First-principles data

Bi₂Sb₄SeTe₈ (space group C2/m), two-dimensional crystal, layer count 2; HSEsol; effective mass of electrons: 0.10 m₀
MnCu₄Te₄ (space group I-42m), I-on-Te substitution, sublattice concentration 1/16; PBEsol+DMFT; largest screened d-shell local moment in the paramagnetic phase: 3.825 μ_B; largest instantaneous d-electron local moment: 3.915 μ_B
W₃Ta(010) surface (space group Immm), 9.0 Å thick layer; hybrid DFT (HSE06); vacuum work function: 4.79 eV
L10 CuAu, Cd-on-Au substitution, sublattice concentration 1/16; optB88-vdW; D(E) averaged from about 0.4 eV below to about 0.4 eV above EF: 0.286 states/eV per atom
Ni₂TiHf(010) surface (space group P2₁/m), 7.9 Å thick layer; DFT (LDA); vacuum work function: 4.35 eV
Ga₂InN₃ (space group Pmn2₁), Pb-on-In substitution, sublattice concentration 1/4; BEEF-vdW; ΔE_sub: 2.06 eV
RhIrMg₄Ge₂(11-20) surface (space group P-6m2), 8.5 Å thick layer; hybrid DFT (HSE06); vacuum work function: 4.17 eV
CoZr₂Hf (space group Cmc2₁); DFT (r2SCAN); mean nearest-neighbour (NN) distance of hafnium for a coordination number of 2: 2.538 Å
CsK2Cl3 (space group Immm), (010) surface, 13.1 Å film; DFT (PBEsol); electron affinity: 1.15 eV
BiCu₂O₄ (space group C2/c), Te-on-Bi substitution, sublattice concentration 1/4; PBEsol+DMFT; largest screened d-shell local moment in the paramagnetic phase: 0.690 μ_B; largest instantaneous d-electron local moment: 0.918 μ_B
AgPbSeF (space group P4/nmm), (100) surface, 8.2 Å film; hybrid DFT (HSE06); avg. NN distance rNN: 2.459 Å; slab thickness between the outermost nuclei: 6.449 Å; minimum interatomic distance: 2.225 Å
MgYPd (space group Pnma); hybrid DFT (HSE06); calculated electronic band gap: 0.00 eV
Ga₄ZnBa₂Ge₃ (space group P-4m2); HISS; D(E) averaged from about 0.4 eV below to about 0.4 eV above EF: 0.217 states/eV per atom
InCuPtMg(110) surface (space group F-43m), 11.2 Å thick layer; DFT (LDA); vacuum work function: 4.44 eV
Ti₃NbO₈ (space group Pmm2), neutral Ti interstitial, supercell of 24 atoms; vdW-DF3-opt2; D(E) averaged from about 0.4 eV below to about 0.4 eV above EF: 0.686 states/eV per atom
Li2PbSnS2Se2 (space group C2), As substituting for S, 1 in 8; MN15; calculated energy gap between occupied and unoccupied states: 2.549 eV; total spin moment ms of the cell: 1 μ_B; max. atomic spin moment ms: 0.365 μ_B
In₂KClBr₂ (space group I4/mmm), neutral missing K atom, supercell size: 30 atoms, reference: pure elements; hybrid DFT (HSE06) (remark: doubtful: it includes the strain energy of another functional's geometry); energy of formation: 3.28 eV
Pb₅S₄Se(100) surface (space group I4/m), 9.4 Å thick layer; SCAN+rVV10 (remark: doubtful: it includes the strain energy of another functional's geometry); γ_surf: 0.42 J m-2
NiPd₄Mg₅ (space group P4/mmm); HISS (remark: doubtful); D(E) averaged from about 0.2 eV below to about 0.2 eV above EF: 0.301 states/eV per atom
TaSeTe (space group P3m1), sheet, 2 layers; HISS (remark: doubtful); vacuum work function: 4.86 eV
Zn₅CuIr₂ (space group I4/mmm), neutral Cu-on-Zn antisite defect (next to 4 Ir and 8 Zn), supercell of 32 atoms; DFT (r2SCAN); D(E) averaged from about 0.4 eV below to about 0.4 eV above EF: 0.306 states/eV per atom
L12 Pd₃Fe, Cd-on-Fe substitution, sublattice concentration 1/8; PBEsol+DMFT; largest screened d-shell local moment in the paramagnetic phase: 3.037 μ_B; largest instantaneous d-electron local moment: 3.143 μ_B
chalcopyrite silver aluminium diselenide, Na-on-Al substitution, Na doping level: 25%; rev-vdW-DF2 (remark: doubtful); total spin moment ms of the cell: 0.421 μ_B; max. atomic spin moment ms: 0.068 μ_B
In₄AuRh (space group P4/mmm); DFT (PBEsol); ΔHf: -0.29 eV atom⁻¹
MgHgZn2Te4 (space group R3m), Al substituting for Zn (site 2 of 2), 1 in 8; hybrid DFT (HSE06); calculated energy gap between occupied and unoccupied states: 0.000 eV
WMoS3Te (space group Cm), sheet, 1 layer; HSE06@PBE (remark: doubtful); IP: 6.05 eV
Ti₂NbSi₃C₆ (space group P3m1), neutral missing Si atom (site 2 of 3), supercell size: 48 atoms, reference: pure elements; MACE-MPA-0 (machine-learned potential); energy of formation: 5.12 eV
Sr₃BSbO₃ (space group P6₃/mmc), Sn-on-Sb substitution, sublattice concentration 1/6; r2SCAN+D3(BJ) (remark: doubtful: it includes the strain energy of another functional's geometry); ΔE_sub: 2.32 eV
RuSr₂LiO₆(100) surface (space group I4/m), 8.2 Å thick layer; DFT (r2SCAN); D(E) averaged from about 0.2 eV below to about 0.2 eV above EF: 0.293 states/eV per atom; degree of spin polarisation around EF: 99.98 %; max. atomic spin moment ms: 1.255 μ_B
CrGeO₄ (space group I4₁md); hybrid DFT (HSE06) (remark: doubtful: it includes the strain energy of another functional's geometry); ΔHf: -1.78 eV atom⁻¹
MoKPO₅Cl (space group P4/nmm), Se-on-P substitution, sublattice concentration 1/4; r2SCAN+D3(BJ)-ATM; total spin moment ms of the cell: 3 μ_B
PbBrI(110) surface (space group Pnma), 10.0 Å thick layer; DFT (r2SCAN); calculated lowest direct bandgap: 3.038 eV